RbMnBr3 [No. 194] | SevenNet-l3i5 (machine-learned potential) (remark: not the ground state) | formation energy from the elements -1.31 eV per atom
LaNiCu2 [P-1] | DFT-r2SCAN | formation energy from the elements -0.19 eV per atom
Cs2P3 [Fmmm] | vdW-DF3-opt1 | formation energy from the elements -0.55 eV per atom
La2InGe2 [No. 127] | DFT-r2SCAN | formation energy from the elements -0.87 eV per atom
ZrPtSSe3 [No. 6] | rVV10 | formation energy from the elements -0.83 eV per atom
Ba3SrIn4P4 [I4mm] | DFT-HSE06 | formation energy from the elements -0.77 eV per atom
Ba2PN3 [No. 63] | SCAN (remark: doubtful: it includes the strain energy of another functional's geometry) | formation energy from the elements -1.08 eV per atom
Au2Ag3Cu2 [No. 65] | PET-OMAD-S (machine-learned potential) | formation energy from the elements -0.01 eV per atom
Nb8Co [No. 139] | PET-OMat-S (machine-learned potential) | formation energy from the elements -0.01 eV per atom
MoSi3C4 [No. 25] | DFT-PBEsol | formation energy from the elements 0.13 eV per atom
InAsP2Se6 [No. 4] | DFT (LDA) (remark: doubtful: it includes the strain energy of another functional's geometry) | formation energy from the elements -0.04 eV per atom
PbSbO2I [No. 11] | AM05 | formation energy from the elements -1.12 eV per atom
PdNi2AuIn6 [Pm] | DFT (LDA) (remark: doubtful: it includes the strain energy of another functional's geometry) | formation energy from the elements -0.26 eV per atom
Fe2Pt2Pd5 [No. 12] | MACE-MPA-0 (machine-learned potential) | formation energy from the elements -0.12 eV per atom
GdLuTi4Ir4 [No. 65] | SevenNet-0 (machine-learned potential) (remark: doubtful: it relaxed to a cell whose proportions differ from the given one's by over 8%) | formation energy from the elements -0.90 eV per atom
PtNiCu2 [No. 119] | DFT-r2SCAN (remark: doubtful: it includes the strain energy of another functional's geometry) | formation energy from the elements -0.07 eV per atom
CuInSnTe3Se [No. 1] | DFT-r2SCAN | formation energy from the elements -0.33 eV per atom
Hf2PtS4Se2 [No. 156] | DFT (LDA) | formation energy from the elements -1.22 eV per atom
Tl2ZrBr6 [No. 148], 2D sheet, thickness 1 layer | r2SCAN+rVV10 | formation energy from the elements -1.48 eV per atom
Sr2CaAs2O8 [No. 166] | MACE-MPA-0 (machine-learned potential) | formation energy from the elements -2.41 eV per atom
RbK3Te2Br8I4 [Pm] | DFT-r2SCAN | formation energy from the elements -1.20 eV per atom
BaYAuTe3 [No. 63] | PET-OMat-S (machine-learned potential) | formation energy from the elements -1.25 eV per atom
V2MnRu3 [No. 123] | DFT-HSE06 (remark: not the ground state; doubtful: it includes the strain energy of another functional's geometry) | formation energy from the elements -0.42 eV per atom
Ca4BiTe2Br [Cccm] | DFT-PBEsol | formation energy from the elements -1.50 eV per atom